TiN (titanium mononitride) in F-43m, #216 by RPA@PBEsol (remark: doubtful: it includes the strain energy of another functional's geometry) -> energy of formation -1.35 eV per atom [observed: TiN (cubic, Fm-3m): formation enthalpy -338 kJ/mol (298 K)]
CsSrBi in P4/nmm, #129 by PBEsol+D3(BJ) -> volume 44.9 Å³ per atom